Formula  Case  Functional  Remark  Quadrupole coupling C_Q of ¹¹⁵In [MHz]
InGaZnO4 (amorphous, low density, 4.75 g/cm³)  In atom (bonded to 5 O at 2.08 to 2.16 Å), pristine, quenched model 4  HSE06 on r2SCAN geometries  such values missed their lab check, which had only other elements; a learned potential made the glass  253